Simulation summary

Compound  Space group  Method  Result
ordered Cs0.5Na0.5H  No. 160  PBEsol+D4  Debye temperature from elastic wave velocities 191.8 K
NbTa2Si  No. 40  PET-MAD-S 1.6 (machine-learned potential)  Debye temperature from elastic wave velocities 303.7 K
HgBa2Te2F2  No. 115  PBEsol  Debye temperature from elastic wave velocities 189.3 K
W3CrSi8  No. 21  SevenNet-l3i5 (machine-learned potential)  Debye temperature from elastic wave velocities 407.6 K
PbLaCsF6  No. 143  PBEsol  Debye temperature from elastic wave velocities 229.1 K
AuCs3Br2  No. 139  PBEsol  Debye temperature from elastic wave velocities 100.7 K
AgPdZr4  No. 65  HSE06  Debye temperature from elastic wave velocities 315.5 K
PtIrGeSi  No. 31  PBEsol  Debye temperature from elastic wave velocities 353.4 K
Na2KSbS2Se2  No. 42  PET-OMAD-S+D3(BJ) (machine-learned potential)  Debye temperature from elastic wave velocities 232.4 K
Ac4N2S3  No. 12  PBEsol  Debye temperature from elastic wave velocities 220.1 K; hole conductivity effective mass (directional harmonic mean) 1.258 m₀
Nb2IrCo5  Amm2  PBEsol  Debye temperature from elastic wave velocities 498.5 K
MgHg2ZnSe4  R3m  HISS  Debye temperature from elastic wave velocities 197.9 K
IrAl2  No. 47  PBEsol  Debye temperature from elastic wave velocities 409.9 K
Os2O5  C2/m  r2SCAN  Debye temperature from elastic wave velocities 364.2 K
SnCuAg2S4  No. 42  PET-OMat-S (machine-learned potential)  Debye temperature from elastic wave velocities 222.2 K
Cu2PtHf  No. 123  HSE06  Debye temperature from elastic wave velocities 196.7 K